CoPd5 [R32]
functional: PET-OMat-S (machine-learned potential)
elastic stiffness c44: 35.24 GPa
Poisson's ratio (Voigt–Reuss–Hill average): 0.369
longitudinal acoustic velocity (polycrystalline average): 4.409 km s⁻¹
isotropic aggregate V_S: 2.007 km s⁻¹
Debye temperature from elastic constants: 274.6 K

GaIn3AlN5 [R3m], -0.75% uniaxial strain along [11-20]
functional: HISS
calculated electronic band gap: 1.84 eV

V6AlGa [P-4m2]
functional: MS-PBEl
remark: doubtful: it includes the strain energy of another functional's geometry
enthalpy of formation: -0.18 eV atom⁻¹

C4H12Br4FeP [F-43m], +2% biaxial strain in the (001) plane
functional: r2SCAN+D3(BJ)
density ρ: 2.266 g/cm³
nearest-neighbor distance averaged over all atoms: 1.407 angstrom
d_min(C–first shell): 1.090 angstrom
maximum first-shell C–neighbour separation r_max: 1.090 angstrom
strain perpendicular to the (001) plane: -1.169 %